Simulation summary

## LiSr2CuAs2 (P-6m2)
PET-MAD-S 1.6 (machine-learned potential) results
bulk modulus B_0: 50 GPa

## Si5C3SnGe (Cm)
r²SCAN results
bulk modulus B_0: 116 GPa

## PbGe2Si2 (Imm2)
PET-OMAD-S (machine-learned potential) results
bulk modulus B_0: 59 GPa

## Al3Co4Sn (P4/mmm)
r²SCAN results
bulk modulus B_0: 188 GPa

## AsCd4P2Rb (R-3m)
BEEF-vdW results
bulk modulus B_0: 36 GPa

## BiCaSn2 (P4/mmm)
GGA-PBEsol results
bulk modulus B_0: 50 GPa

## Cu2Ta (I4/mmm)
SevenNet-0 (machine-learned potential) results
remark: doubtful: it relaxed to a cell whose proportions differ from the given one's by over 8%
bulk modulus B_0: 128 GPa

## CdH6Sr2 (Fm-3m)
PET-OMAD-S (machine-learned potential) results
bulk modulus B_0: 40 GPa

## LaNi2Al3 (P6/mmm)
HSE12s results
bulk modulus B_0: 108 GPa

## AgBeCuGeS4 (I-4)
MACE-MPA-0 (machine-learned potential) results
bulk modulus B_0: 69 GPa

## Ga2SbTe4 (I4/m)
HSE results
bulk modulus B_0: 15 GPa

## ordered In0.5Al0.5As0.25Sb0.75 (Pmm2)
PET-OMAD-S (machine-learned potential) results
bulk modulus B_0: 49 GPa

## SrSnSO6 (P312)
GGA-PBEsol results
bulk modulus B_0: 112 GPa

## BCoPtY2 (P4/mmm)
HSE results
bulk modulus B_0: 111 GPa

## Zr3Ru6Sn2Ge (Immm)
PET-OMat-S (machine-learned potential) results
bulk modulus B_0: 192 GPa

## Mg2YZn4 (I4/mmm)
PET-OMAD-S (machine-learned potential) results
bulk modulus B_0: 61 GPa

## NbPd2V (P4/mmm)
MACE-MPA-0 (machine-learned potential) results
bulk modulus B_0: 184 GPa

## CdLi2Se2SiTe2 (Fmm2)
DFT-LDA results
bulk modulus B_0: 37 GPa

## CaPZr (P4/nmm)
GGA-PBEsol results
bulk modulus B_0: 78 GPa

## AgO3Sb (C2/m)
GGA-PBEsol results
bulk modulus B_0: 94 GPa

## Cl6FH2La3 (Cm)
HSE06+D3(BJ) results
bulk modulus B_0: 34 GPa

## BClBrI (P21/m)
PET-OMat-S+D3(BJ) (machine-learned potential) results
bulk modulus B_0: 6 GPa

## HfN4Ti2W (Pmm2)
SevenNet-0 (machine-learned potential) results
bulk modulus B_0: 299 GPa

## KMgN3O6 (R3)
GGA-PBEsol results
bulk modulus B_0: 35 GPa